At the r2SCAN meta-GGA level, an O atom (bonded to 1 Ga and 2 Zn; 3.32 Å from the defect) at an O vacancy holding two H (charge 0; as two H on metals; the missing O was bonded to 2 Ga and 1 Zn; nearest metals Zn at 1.7 Å, Ga at 1.9 Å, Ga at 2.1 Å, Ga at 3.1 Å and Zn at 3.3 Å) in amorphous indium gallium zinc oxide with an atomic ratio of In:Ga:Zn = 1:2:1 (remark: not checked against measurements; a learned potential made the glass; with the core hole its sign may differ) shows an initial-state oxygen 1s core-electron binding energy minus its mean value in the film without defects of -0.29 eV and an initial-state oxygen 1s core-electron binding energy minus that of the same atom without the defect of 0.13 eV.
At the r2SCAN meta-GGA level, an O atom (bonded to 2 Ga and 1 Zn; to 2 Ga and 2 Zn without the defect; 3.12 Å from the defect) at an O vacancy holding one H (charge -1; as H on metal; the missing O was bonded to 1 In, 1 Ga and 2 Zn; nearest metals Ga at 1.7 Å, Zn at 1.9 Å, Zn at 1.9 Å, In at 2.6 Å and Ga at 3.2 Å) in amorphous indium gallium zinc oxide with an atomic ratio of In:Ga:Zn = 4:2:3 (remark: not checked against measurements; a learned potential made the glass; metals trap two of the electrons, and in HSE06 such forms are almost never as stable as charge +1; without the cell's charged background, about 0.2 eV higher per unit of positive charge; with the core hole its sign may differ) shows an initial-state oxygen 1s core-electron binding energy minus its mean value in the film without defects of 0.64 eV and an initial-state oxygen 1s core-electron binding energy minus that of the same atom without the defect of -0.15 eV.
According to r2SCAN meta-GGA, an O atom (bonded to 3 Ga; 2.82 Å from the defect) at interstitial H (charge -1; as a hydroxyl; nearest metals Ga at 2.3 Å, Ga at 2.5 Å, Ga at 2.6 Å, Zn at 2.7 Å and Ga at 2.9 Å) in amorphous GaZnO_x (Ga/Zn = 5/1) (remark: not checked against measurements; a learned potential made the glass; metals trap two of the electrons; without the cell's charged background, about 0.2 eV higher per unit of positive charge; with the core hole its sign may differ) has an initial-state oxygen 1s core-electron binding energy minus its mean value in the film without defects of -0.12 eV and an initial-state oxygen 1s core-electron binding energy minus that of the same atom without the defect of -0.10 eV.
According to r2SCAN meta-GGA, an O atom (bonded to 3 In and 1 Zn; 3.87 Å from the defect) at interstitial H (charge -1; as H on metal; nearest metals In at 1.8 Å, In at 3.1 Å, In at 3.4 Å, In at 3.5 Å and In at 3.5 Å) in amorphous indium gallium zinc oxide with an atomic ratio of In:Ga:Zn = 4:1:1 (remark: not checked against measurements; a learned potential made the glass; usually not the lowest form at this charge; without the cell's charged background, about 0.2 eV higher per unit of positive charge; with the core hole its sign may differ) has an initial-state oxygen 1s core-electron binding energy minus its mean value in the film without defects of -0.11 eV and an initial-state oxygen 1s core-electron binding energy minus that of the same atom without the defect of -0.06 eV.
At the r2SCAN meta-GGA level, an O atom (bonded to 1 Ga and 3 Zn; 3.41 Å from the defect) at an O vacancy holding one H (charge -1; as H on metal; the missing O was bonded to 2 Ga and 1 Zn; nearest metals Ga at 1.5 Å, Ga at 1.7 Å, Zn at 2.1 Å, Zn at 3.2 Å and Zn at 3.4 Å) in amorphous In-Ga-Zn oxide (In:Ga:Zn = 1:1:2) (remark: not checked against measurements; a learned potential made the glass; metals trap two of the electrons, and in HSE06 such forms are almost never as stable as charge +1; without the cell's charged background, about 0.2 eV higher per unit of positive charge; with the core hole its sign may differ) shows an initial-state oxygen 1s core-electron binding energy minus its mean value in the film without defects of 0.01 eV and an initial-state oxygen 1s core-electron binding energy minus that of the same atom without the defect of -0.28 eV.
According to r2SCAN meta-GGA, an O atom (bonded to 1 In, 1 Ga and 1 Zn; 3.29 Å from the defect) at an O vacancy (charge 0; the missing O was bonded to 2 In and 1 Ga; nearest metals In at 1.5 Å, Ga at 1.7 Å, Zn at 2.5 Å, In at 2.7 Å and Ga at 3.0 Å) in low-density non-crystalline InGaZnO4 (mass density 4.75 g/cm³) (remark: not checked against measurements; a learned potential made the glass; includes a lasting rearrangement of the glass; with the core hole its sign may differ) has an initial-state oxygen 1s core-electron binding energy minus its mean value in the film without defects of -0.01 eV and an initial-state oxygen 1s core-electron binding energy minus that of the same atom without the defect of -0.20 eV.
According to r2SCAN meta-GGA, an O atom (bonded to 2 In, 1 Ga and 1 Zn; 3.92 Å from the defect) at interstitial H (charge -1; as a hydroxyl; nearest metals Ga at 2.4 Å, In at 2.5 Å, Ga at 2.7 Å, Zn at 2.7 Å and In at 2.7 Å) in amorphous In-Ga-Zn oxide (In:Ga:Zn = 2:1:1) (remark: not checked against measurements; a learned potential made the glass; metals trap two of the electrons, and in HSE06 such forms are almost never as stable as charge +1; includes a lasting rearrangement of the glass; without the cell's charged background, about 0.2 eV higher per unit of positive charge; with the core hole its sign may differ) has an initial-state oxygen 1s core-electron binding energy minus its mean value in the film without defects of -0.26 eV and an initial-state oxygen 1s core-electron binding energy minus that of the same atom without the defect of -0.06 eV.
According to r2SCAN meta-GGA, an O atom (bonded to 3 In and 1 Zn; 3.02 Å from the defect) at an O vacancy (charge +2; the missing O was bonded to 1 In and 2 Ga; nearest metals Ga at 1.9 Å, Ga at 2.1 Å, In at 2.1 Å, In at 3.3 Å and Ga at 3.5 Å) in amorphous indium gallium zinc oxide with an atomic ratio of In:Ga:Zn = 3:2:1 (remark: not checked against measurements; a learned potential made the glass; includes a lasting rearrangement of the glass; without the cell's charged background, about 0.2 eV higher per unit of positive charge; with the core hole its sign may differ) has an initial-state oxygen 1s core-electron binding energy minus its mean value in the film without defects of 0.12 eV and an initial-state oxygen 1s core-electron binding energy minus that of the same atom without the defect of 0.33 eV.